BaIn2S2Se2 (Cccm, No. 66) | AM05 | computed widest gap near the Fermi level 2.052 eV | computed gap between filled and empty levels 2.052 eV
O2Si (Pnnm, No. 58), O-site N (site 1 of 3), 6.25% N | DD-RSH-CAM (remark: doubtful) | computed widest gap near the Fermi level 7.226 eV [experimental value: undoped O2Si (phase not stated): band gap = 8.8 eV (approximate value)]